DFT results

formula, system, method, remark, mean O nearest-neighbour bond length [angstrom], shortest bond length around O [angstrom], longest first-neighbour distance around the oxygen atom [angstrom], magnitude of the O off-centring from the lattice site [angstrom], mean NN distance d_NN of the replaced atom (undoped host) [angstrom], ⟨Δa/a⟩ expected on full cell relaxation [%]
P-4m2 phase of Si₃Ge with oxygen substituted for 6.25% of its germanium atoms (7.5×10²⁰ dopants per cm³), "ordered alloy, periodic array of neutral dopants, at the undoped r2SCAN lattice, site symmetry mm2", DFT (r2SCAN), not checked against measurements, 2.388, 1.688, 3.087, 1.11, 2.396, -0.327